MnV₂O₅ (manganese vanadium oxide) in C2/c; PBE+U; formation energy -2.36 eV/atom
YPt₃B (yttrium platinum boride) in P6̄m2; r²SCAN; formation energy -0.87 eV/atom
RbCoF₄ (rubidium cobalt fluoride) in C2/c; r2SCAN+U; formation energy -2.52 eV/atom
PbSe in R-3c; PBE; formation energy -0.47 eV/atom; vs experimental value: PbSe (Fm-3m): formation enthalpy -98.5 kJ/mol (298.15 K, mean of electrochemical cell and calorimetry values)
AgCuB2Se4 in I-4; r²SCAN; formation energy -0.13 eV/atom
thorium oxide difluoride in P6₃/mmc; r²SCAN; formation energy -4.35 eV/atom; vs experimental value: ThOF2 (phase not stated): formation enthalpy -398.8 kcal/mol
MnSbS₂Cl in Pnma; r2SCAN+rVV10; formation energy -0.91 eV/atom
LiNiZnSi (lithium nickel zinc silicide) in F4̄3m; r²SCAN; formation energy -0.32 eV/atom
LaCo₂GeC in Cmcm; r²SCAN; formation energy -0.32 eV/atom
CsFeBr₄ (cesium iron bromide) in P1̄; r2SCAN+rVV10; formation energy -1.21 eV/atom
YPtP (yttrium platinum phosphide) in P6̄m2; r²SCAN; formation energy -1.52 eV/atom
RuRhZnSb (ruthenium rhodium zinc antimonide) in P4/nmm; r²SCAN; formation energy -0.28 eV/atom
Li3Cr5Te8 in R-3m; PBE; formation energy -0.36 eV/atom
Sc₂Ni₂GeTe in P4̄m2; r²SCAN; formation energy -0.88 eV/atom
RbAg4As2 in P63/mmc; r2SCAN+rVV10; formation energy -0.13 eV/atom
pyrite-type osmium ditelluride, nonmagnetic calculation; r²SCAN; formation energy -0.13 eV/atom